With ωB97X-D3(BJ), we obtain for the product complex of the gas-phase reaction Mo((CH3)3CN)2(N(CH3)2)2 + SiH3OH → Mo((CH3)3CN)2(N(CH3)2)(OSiH3) + HN(CH3)2 (singlet; second reactant: a molecular model of a lone silanol, in its smallest model; surface modeled: silica) an entropy at 298 K and 1 bar relative to the separated reactants of -202.7 J/(mol K) and a total Hirshfeld charge on the first reactant's atoms of 0.24 e.
Calculations on the entrance-channel complex of the gas-phase RhCl3 + SiH(CH3)3 → RhHCl2 + SiCl(CH3)3 exchange reaction (S = 0) with ωB97X-D3(BJ) (remark: a ground state's spin is unsure) yield an entropy at 298 K and 1 bar relative to the separated reactants of -172.4 J/(mol K).
With ωB97X-D3(BJ), we obtain for the product complex of the gas-phase ligand exchange AlHF2 + AlH3 → AlH2F + AlH2F (singlet) an entropy at 298 K and 1 bar relative to the separated reactants of -165.3 J/(mol K), a F-Al distance (additional bond between the two reactants) of 1.83 Å, a F-Al Mayer bond order (additional bond between the two reactants) of 0.57 and a total Hirshfeld charge on the first reactant's atoms of -0.02 e.
With ωB97X-D3(BJ), we obtain for the pre-reaction complex of the gas-phase ligand exchange TaH(CH<sub>3</sub>)<sub>2</sub>Cl<sub>2</sub> + AlH<sub>3</sub> → TaH<sub>2</sub>(CH<sub>3</sub>)Cl<sub>2</sub> + AlH<sub>2</sub>(CH<sub>3</sub>) (singlet) an entropy at 298 K and 1 bar relative to the separated reactants of -155.5 J/(mol K), a Ta-Al distance (additional bond between the two reactants) of 2.85 Å, a Ta-Al Mayer bond order (additional bond between the two reactants) of 0.41, a H-Al distance (additional bond between the two reactants) of 1.71 Å, a H-Al Mayer bond order (additional bond between the two reactants) of 0.40 and a total Hirshfeld charge on the first reactant's atoms of 0.05 e.
Calculations on the reactant complex of the gas-phase reaction Ru(dmpd)2 + C6H5OH → Ru(OC6H5)(dmpd) + Hdmpd (singlet; second reactant: a molecular model of a phenolic hydroxyl; surface modeled: an oxidised carbon mask, or a resist; Hdmpd: 2,4-dimethyl-1,3-pentadiene, dmpd: 2,4-dimethylpentadienyl) with ωB97X-D3(BJ) yield an entropy at 298 K and 1 bar relative to the separated reactants of -165.3 J/(mol K) and a total Hirshfeld charge on the first reactant's atoms of 0.07 e.
Calculations on the reactant complex of the gas-phase protolysis Ga(CH3O)2F + CH3OH → Ga(CH3O)3 + HF (singlet) with ωB97X-D3(BJ) yield an entropy at 298 K and 1 bar relative to the separated reactants of -150.9 J/(mol K) and a total Hirshfeld charge on the first reactant's atoms of -0.27 e.
Calculations on the reactant complex of the gas-phase ligand exchange Hf(N(CH3)2)3Cp + AlCl3 → Hf(N(CH3)2)3Cl + AlCpCl2 (singlet) with ωB97X-D3(BJ) yield an entropy at 298 K and 1 bar relative to the separated reactants of -221.4 J/(mol K), a N-Al distance (additional bond between the two reactants) of 1.89 Å, a N-Al Mayer bond order (additional bond between the two reactants) of 0.75 and a total Hirshfeld charge on the first reactant's atoms of 0.19 e.
With ωB97X-D3(BJ), we obtain for the reactant complex of the gas-phase ligand exchange HfH3I + SiH4 → HfH4 + SiH3I (singlet) an entropy at 298 K and 1 bar relative to the separated reactants of -128.6 J/(mol K), a Hf-Si distance (additional bond between the two reactants) of 2.82 Å, a Hf-Si Mayer bond order (additional bond between the two reactants) of 0.40, a Hf-H distance (additional bond between the two reactants) of 2.24 Å, a Hf-H Mayer bond order (additional bond between the two reactants) of 0.16 and a total Hirshfeld charge on the first reactant's atoms of -0.18 e.
Calculations on the entrance complex for the Rh(PF<sub>3</sub>)<sub>4</sub> + NH<sub>3</sub> abstraction channel of the gas-phase RhH(PF<sub>3</sub>)<sub>4</sub> + NH<sub>2</sub> reaction (doublet) with ωB97X-D3(BJ) yield an entropy at 298 K and 1 bar relative to the separated reactants of -95.7 J/(mol K), a total Hirshfeld charge on the first reactant's atoms of -0.05 e and a net spin population on the first reactant's atoms of 0.01.
Calculations on the reactant complex of the gas-phase protolysis WH2Cp2 + HBr → WH2CpBr + CpH (singlet) with ωB97X-D3(BJ) yield an entropy at 298 K and 1 bar relative to the separated reactants of -130.7 J/(mol K) and a total Hirshfeld charge on the first reactant's atoms of 0.11 e.
With ωB97X-D3(BJ), we obtain for a gas-phase ligand-exchange intermediate (reactants Co(CH<sub>2</sub>CHCH<sub>2</sub>)(CO)<sub>3</sub> + SiCl<sub>4</sub>, products CoCl(CO)<sub>3</sub> + SiCl<sub>3</sub>CH<sub>2</sub>CHCH<sub>2</sub>) (singlet, whose only reacting bonds are the old Co-C and the new Co-Cl) an entropy at 298 K and 1 bar relative to the separated reactants of -160.1 J/(mol K), a Co-Si distance (additional bond between the two reactants) of 2.24 Å, a Co-Si Mayer bond order (additional bond between the two reactants) of 0.81 and a total Hirshfeld charge on the first reactant's atoms of 0.29 e.
With ωB97X-D3(BJ), we obtain for the reactant complex of the gas-phase abstraction Al(CH3CH(CH3)O)(CH3)2 + CF3 → Al(CH3CH(CH3)O)(CH2)(CH3) + CHF3 (doublet) an entropy at 298 K and 1 bar relative to the separated reactants of -160.0 J/(mol K), a Al-C distance (additional bond between the two reactants) of 2.60 Å, a Al-C Mayer bond order (additional bond between the two reactants) of 0.17, a total Hirshfeld charge on the first reactant's atoms of -0.14 e and a net spin population on the first reactant's atoms of 0.16.
With ωB97X-D3(BJ), we obtain for the exit-channel complex of the protolysis RuO(OH)<sub>2</sub>F<sub>2</sub>(g) + H<sub>2</sub>O(g) → RuO(OH)<sub>3</sub>F(g) + HF(g) (singlet) an entropy at 298 K and 1 bar relative to the separated reactants of -137.5 J/(mol K), a O-O distance (additional bond between the two reactants) of 2.91 Å, a O-O Mayer bond order (additional bond between the two reactants) of 0.13 and a total Hirshfeld charge on the first reactant's atoms of 0.03 e.
With ωB97X-D3(BJ), we obtain for the reactant complex of the gas-phase reaction MoOF4 + Si(OSiH3)3 → MoF4 + Si(O)(OSiH3)3 (doublet; second reactant: a molecular model of an E′ centre, which is a threefold Si with an unpaired electron; surface modeled: silica) an entropy at 298 K and 1 bar relative to the separated reactants of -167.5 J/(mol K), a total Hirshfeld charge on the first reactant's atoms of 0.05 e and a net spin population on the first reactant's atoms of 0.01.
With ωB97X-D3(BJ), we obtain for the reactant complex of the gas-phase ligand exchange Pt(CH2CHCH2)2 + Ga(CH3)3 → Pt(CH2CHCH2)(CH3) + Ga(CH2CHCH2)(CH3)2 (singlet) an entropy at 298 K and 1 bar relative to the separated reactants of -183.2 J/(mol K), a Pt-Ga distance (additional bond between the two reactants) of 2.78 Å, a Pt-Ga Mayer bond order (additional bond between the two reactants) of 0.26 and a total Hirshfeld charge on the first reactant's atoms of 0.24 e.
With ωB97X-D3(BJ), we obtain for the reactant complex of the gas-phase ligand exchange Nb((CH3)3CN)(N(CH3)2)3 + AlH(CH3)2 → NbH((CH3)3CN)(N(CH3)2)2 + Al(N(CH3)2)(CH3)2 (singlet) an entropy at 298 K and 1 bar relative to the separated reactants of -202.3 J/(mol K), a Nb-Al distance (additional bond between the two reactants) of 2.88 Å, a Nb-Al Mayer bond order (additional bond between the two reactants) of 0.19, a N-Al distance (additional bond between the two reactants) of 1.91 Å, a N-Al Mayer bond order (additional bond between the two reactants) of 0.68 and a total Hirshfeld charge on the first reactant's atoms of 0.24 e.
With ωB97X-D3(BJ), we obtain for the product complex for the gas-phase abstraction reaction Ta(CH<sub>3</sub>O)<sub>5</sub> + O → Ta(CH<sub>3</sub>O)<sub>4</sub>(HCHO) + OH (triplet) an entropy at 298 K and 1 bar relative to the separated reactants of -124.2 J/(mol K), a Ta-O distance (additional bond between the two reactants) of 1.94 Å, a Ta-O Mayer bond order (additional bond between the two reactants) of 1.14, a total Hirshfeld charge on the first reactant's atoms of 0.36 e and a net spin population on the first reactant's atoms of 1.99.
Calculations on the reactant complex of the gas-phase abstraction Ru(EtCp)(dmpd) + F → Ru(cyclo[C(CH2CH2)CHCHCHCH])(dmpd) + HF (doublet; dmpd: 2,4-dimethylpentadienyl) with ωB97X-D3(BJ) yield an entropy at 298 K and 1 bar relative to the separated reactants of -110.9 J/(mol K), a Ru-F distance (additional bond between the two reactants) of 1.96 Å, a Ru-F Mayer bond order (additional bond between the two reactants) of 0.64, a total Hirshfeld charge on the first reactant's atoms of 0.36 e and a net spin population on the first reactant's atoms of 0.91.
Calculations on the gas-phase AlH(CH<sub>3</sub>)<sub>2</sub> + BBr<sub>3</sub> ligand-exchange product complex before dissociation into AlH(CH<sub>3</sub>)Br and BBr<sub>2</sub>CH<sub>3</sub> (singlet) with ωB97X-D3(BJ) yield an entropy at 298 K and 1 bar relative to the separated reactants of -170.3 J/(mol K), a Al-B distance (additional bond between the two reactants) of 2.49 Å, a Al-B Mayer bond order (additional bond between the two reactants) of 0.19, a Al-Br distance (additional bond between the two reactants) of 2.35 Å, a Al-Br Mayer bond order (additional bond between the two reactants) of 0.80 and a H-B distance (additional bond between the two reactants) of 1.27 Å.
Calculations on the product complex of the gas-phase ligand exchange SiF2(CH2CH3)2 + Zn(C2H5)2 → SiF(CH2CH3)3 + Zn(C2H5)F (singlet) with ωB97X-D3(BJ) yield an entropy at 298 K and 1 bar relative to the separated reactants of -170.4 J/(mol K) and a total Hirshfeld charge on the first reactant's atoms of -0.24 e.
Calculations on the Ta(CH<sub>2</sub>)(CH<sub>3</sub>)<sub>2</sub>Cl<sub>2</sub>···NH<sub>3</sub> product complex formed by gas-phase abstraction from Ta(CH<sub>3</sub>)<sub>3</sub>Cl<sub>2</sub> by NH<sub>2</sub> (doublet) with ωB97X-D3(BJ) yield an entropy at 298 K and 1 bar relative to the separated reactants of -139.7 J/(mol K), a Ta-N distance (additional bond between the two reactants) of 2.34 Å, a Ta-N Mayer bond order (additional bond between the two reactants) of 0.44, a total Hirshfeld charge on the first reactant's atoms of -0.12 e and a net spin population on the first reactant's atoms of 0.99.
Calculations on the reactant complex of the gas-phase abstraction Ni(dmap)2 + CH3 → Ni(CH3N(CH3)CH2CH(CH2)O)(dmap) + CH4 (doublet; dmap: 1-dimethylamino-2-propoxide) with ωB97X-D3(BJ) yield an entropy at 298 K and 1 bar relative to the separated reactants of -107.4 J/(mol K), a total Hirshfeld charge on the first reactant's atoms of -0.02 e and a net spin population on the first reactant's atoms of 0.05.
Calculations on the gas-phase IrH<sub>2</sub>F<sub>4</sub> + AlH<sub>3</sub> ligand-exchange product complex before dissociation into IrH<sub>3</sub>F<sub>3</sub> and AlH<sub>2</sub>F (doublet) with ωB97X-D3(BJ) (remark: a species has a lower, rearranged form) yield an entropy at 298 K and 1 bar relative to the separated reactants of -136.6 J/(mol K).
With ωB97X-D3(BJ), we obtain for the pre-reaction complex of the gas-phase ligand exchange Mo(CH<sub>3</sub>)Cl<sub>4</sub> + Al(CH<sub>3</sub>)<sub>3</sub> → Mo(CH<sub>3</sub>)<sub>2</sub>Cl<sub>3</sub> + Al(CH<sub>3</sub>)<sub>2</sub>Cl (doublet) an entropy at 298 K and 1 bar relative to the separated reactants of -171.6 J/(mol K), a total Hirshfeld charge on the first reactant's atoms of 0.25 e and a net spin population on the first reactant's atoms of 0.99.